{"formula": "Pd4Ag5Sn3", "sg": "P3m1", "case": "Cd substituting for Ag (site 2 of 5), 1 in 20", "xc": "r2SCAN+D3(BJ)-ATM+SOC", "average DOS within approximately ±0.4 eV of the Fermi level [states/eV per atom]": 0.361}
{"formula": "Zr2PdGe2", "sg": "P4/mbm", "xc": "DFT-LDA", "remark": "doubtful: the average over energy may be far from the value at the Fermi level itself, and can even change the other way", "average DOS within approximately ±0.2 eV of the Fermi level [states/eV per atom]": 0.492}